First-principles data

baddeleyite-type HfO2, Nb atom occupying a Hf lattice site adjacent to a vacant O site (NbHf–VO), O site type: 4 × Hf at mean 2.20 Å, spin polarization 1 μB at q = -2 and 2 μB at q = -3, metastable minimum used for q = -3
functional: HISS
remark: the host also self-traps holes; such values missed their lab check
vertical emission energy for radiative capture of a hole by the defect in charge state -3: 5.65 eV

H abstraction from N2H4* forming NH2NH* and H* on Ru(0001) functionalized with 1.9 acac per nm², 1.59 nm² cell, acac: acetylacetonate
functional: optB88-vdW//rev-vdW-DF2
remark: not checked against measurements
energy change of the surface reaction, each species adsorbed on its own: 0.11 eV

amorphous InGaZnO4 of low density (4.75 g/cm³), O atom (bonded to 1 In and 2 Zn; 2.87 Å from the defect) at an O vacancy (charge 0; the missing O was bonded to 1 Ga and 2 Zn; nearest metals Ga at 1.5 Å, Zn at 1.7 Å, Zn at 2.8 Å, In at 3.1 Å and Ga at 3.6 Å)
functional: r2SCAN
remark: not checked against measurements; a learned potential made the glass; with the core hole its sign may differ
initial-state ΔBE(O 1s) vs. the O mean in the defect-free film: -0.35 eV
initial-state ΔBE(O 1s) vs. the same atom without the defect: 0.20 eV

the fcc Cu(111) / Pnma Rh2Si(010) junction, listed from the bottom up, matched at 14:2 surface cells, strained by up to 2.7%, close-packed rows parallel
functional: RPBE
remark: the same calculation in r2SCAN missed its lab check; an idealized interface
work of adhesion between lower Cu and upper Rh2Si: 2.19 J/m²

surface reaction NH2_ads → NH_ads + H_ads on IrAl(110), Al/Ir termination
functional: r2SCAN+rVV10//rev-vdW-DF2
remark: not checked against measurements
energy change of the surface reaction, each species adsorbed on its own: -0.26 eV

Si(100)-(2×1):H with one H per dimer atom, etch step (*Si)2(*SiH)SiF + HF(g) → (*Si)2SiF2 + *SiH2 (HF breaking the Si-Si dimer bond; doped with P; P in place of a subsurface Si, two bonds from the site), in-plane cell area of 1.18 nm²
functional: r2SCAN+rVV10
remark: a state is metallic, and so sensitive to the k-mesh
Si-F distance at the transition state (a bond that the reaction forms): 1.99 Å
Si-H distance at the transition state (a bond that the reaction forms): 2.00 Å
scissile F–H bond length in the transition structure: 1.03 Å
TS bond distance of the Si–Si bond cleaved in the reaction: 2.87 Å
lower bound on the imaginary frequency of the transition state: 371 cm^-1

hydrogen-terminated Si(001)-2×1 surface, reaction GeH3SiH3(g) + H* → SiH3* + GeH4(g) (exchange with a surface group; the two bonds swap partners) at a surface Ge atom next to Ge, simulation cell of area 2.36 nm²
functional: rev-vdW-DF2//r2SCAN+rVV10
remark: not checked against measurements
reactant Ead (negative for exothermic adsorption): -0.36 eV
energy of reaction ΔEr (reactants and products both separated): -0.31 eV
energy of the adsorbed products relative to the separated reactants, prior to desorption: -0.47 eV
desorption energy of the gas-phase product: 0.16 eV

Al3Sc (Pm-3m, cubic), Nb atom occupying a Sc lattice site (NbSc), rich limits from the elemental reference phases or the onset of spontaneous vacancy formation, neglecting secondary compound phases
functional: PBEsol on r2SCAN geometries
remark: not checked against measurements
dissolution energy of Nb from bulk Nb (Al-rich): -1.16 eV
dissolution energy of Nb from bulk Nb (Sc-rich): 0.73 eV

amorphous Ga2O3, O atom (bonded to 3 Ga; 2.50 Å from the defect) at an O vacancy holding one H (charge +1; as H on metal; the missing O was bonded to 3 Ga; nearest metals Ga at 1.7 Å, Ga at 1.8 Å, Ga at 2.4 Å, Ga at 3.0 Å and Ga at 3.1 Å)
functional: r2SCAN
remark: such values missed their lab check; a learned potential made the glass; includes a lasting rearrangement of the glass
¹⁷O quadrupolar coupling constant C_Q: 3.76 MHz
quadrupole asymmetry parameter η: 0.71

dissociative attachment process e + SiCl2I → I⁻ + SiCl2 in the gas phase
functional: B2GP-PLYP-D3(BJ)//ωB97X-D3(BJ)
remark: not checked against measurements
thermodynamic energy threshold E_thr at 0 K: -1.46 eV

the gas-phase reaction BMe2(nBu) → BMe2 + nBu
functional: ωB97M-V//PBE0-D3(BJ)
remark: not checked against measurements
bond dissociation energy at 298 K (as an enthalpy): 425.9 kJ mol⁻¹
reaction Gibbs energy, ΔrG, at T = 298 K and p = 1 bar: 369 kJ mol⁻¹
reaction Gibbs energy, ΔrG, at T = 500 K and p = 1 bar: 328 kJ mol⁻¹
reaction Gibbs energy, ΔrG, at T = 700 K and p = 1 bar: 288 kJ mol⁻¹

clean α-Al2O3(0001), reaction Al(acnac)3* + 3 H* (on O) → Al vacancy holding 3 H + Al(acnac)3(g) (acnac = 4-iminopent-2-en-2-olate) at a top Al atom (originally bonded to 3 O), cell area 1.37 nm²
functional: HSE06-D3(BJ)//r2SCAN+rVV10
remark: not checked against measurements; a state may be metastable; crowded by its periodic images
desorption energy of the volatile etch product: 5.35 eV

initially clean bixbyite Y2O3(111) after adsorption of 4.6 HCl/nm², removal of one surface atom as H2O(g), cell area 1.94 nm²
functional: r2SCAN+rVV10
remark: not checked against measurements; a rebuilt layer, which a real surface needn't reach; an upper bound
E_rem, lowest value among the sites found, any ligands sourced from the surface: 1.37 eV

the gas-phase reaction SnH3Et → SnH2 + C2H6
functional: transition-state theory on PBE0-D3(BJ)
remark: not checked against measurements
log10 of the high-pressure-limit unimolecular rate constant k∞ in s⁻¹ at 200 °C: -10.1
log10 of the high-pressure-limit unimolecular rate constant k∞ in s⁻¹ at 300 °C: -5.9
log10 of the high-pressure-limit unimolecular rate constant k∞ in s⁻¹ at 400 °C: -3.0

gaseous BF2I⁻, doublet, anion of: difluoroiodoborane
functional: ωB97X-D3(BJ)
distance from central B to ligand F: 1.371 Å
distance between B and I: 2.433 Å
θ_F-B-F: 112 deg
smallest ∠(F–B–I): 108 deg
widest angle at boron between B–F and B–I bonds: 109 deg

the transition state of the gas-phase reaction Ru(cymene) + Si(OH)4 → RuH(OSi(OH)3)(cymene), singlet path; second reactant: a molecular model of a silanol, in a model with no Si-H; surface modeled: silica; cymene: p-cymene
functional: ωB97X-D3(BJ)
remark: another of the model's groups binds in the highest saddle, which may lie too low
interatomic distance R(H-O) of the cleaving bond: 1.18 Å
breaking-bond H-O MBO: 0.48
interatomic distance R(Ru-H) of the incipient bond: 1.73 Å
Mayer bond order (MBO) of the Ru–H bond being formed: 0.48
interatomic distance R(Ru-O) of the incipient bond: 2.25 Å
Mayer bond order (MBO) of the Ru–O bond being formed: 0.27

bare Mo(110), reaction MoOF4 → MoF4* + O*, 1.12 nm² cell
functional: r2SCAN+rVV10
remark: this method missed its lab check on barriers; a higher saddle may lie on the way; a lower path may exist
ETS − E(separated reactants): -4.09 eV
maximum activation energy from any minimum along the reaction path: 0.07 eV

monoclinic As2Se3 (P21/c), interstitial N, in the growth that favours it most, with chemical potentials relative to the elements of -1.03 eV for N
functional: r2SCAN+rVV10 with HSE06 band edges + a hydrogenic model with r2SCAN's band mass
remark: a lower state may be missing; not checked against measurements
ΔEf(q = 0) with the Fermi energy at the VBM: 3.79 eV

wurtzite-type ZnO with strontium substituted on 33.3% of the cation sites, fully relaxed Zn32Sr16O48 supercell, one special quasi-random structure
functional: r2SCAN+rVV10
mean Z* of Zn normal to the c axis: 2.03 e
average cc component of the Born effective charge tensor of Zn: 2.03 e
mean Z* of Sr normal to the c axis: 2.37 e
average cc component of the Born effective charge tensor of Sr: 2.44 e
mean Z* of O normal to the c axis: -2.15 e
average cc component of the Born effective charge tensor of O: -2.16 e

P substituting for Co at the Σ9 (221)[1-10] symmetric tilt grain boundary in fluorite CoSi2, most compressed Co substitutional site, solute coverage 1/1.27 nm⁻²
functional: r2SCAN
remark: not checked against measurements
segregation energy E_seg (zero: solute substituting in bulk CoSi2, negative: bound): 0.49 eV

cubic MgO (210) slab model (rock salt, Fm-3m, 5 cation layers, no substrate), bare surfaces
functional: r2SCAN+rVV10
remark: this method missed its lab check
percentage change from bulk in the separation of cation layers 1 and 2 (labelled from the surface inwards, mean of upper and lower faces): -3.8 %
percentage change from bulk in the separation of cation layers 2 and 3 (labelled from the surface inwards, mean of upper and lower faces): -4.5 %

OH-terminated α-cristobalite SiO2(101), 4.9 single SiOH/nm², reaction O-SiMe2(NMe2)* + MeOH → O-SiMe2(OMe)* + HNMe2 (co-reactant's ligand exchange; following O-H* + SiMe2(NMe2)2 → O-SiMe2(NMe2)* + HNMe2; the grafted Si is bonded to one O of the surface), surface supercell of 1.63 nm²
functional: r2SCAN+rVV10
remark: this method missed its lab check on barriers; a higher saddle may lie on the way; the by-product is still bonded
backward barrier from the adsorbed products: 0.11 eV

monoclinic (P21/c) ZrO2 with Y on 12.5% of the cation sites and Mo on 6.25% of the cation sites, stress-free, one quasi-random Zr26Y4Mo2O64 cell
functional: r2SCAN+rVV10
β angle: 98.9 deg
volume per cation: 35.33 Å³

O vacancy in the near-interface region of SiO2 on polar-face 4H-SiC, 0.4 Å into the amorphous SiO2 from interface 2, the C face, (000-1), of 4H-SiC against SiO2, total charge 0, reaction: Si-C + H2O → Si-OH + H-C
functional: r2SCAN+rVV10
remark: one path at one site in one model; not checked against measurements
ETS − EIS: 0.21 eV
Ea,rev: 3.10 eV
energy of reaction (final minus initial state): -2.90 eV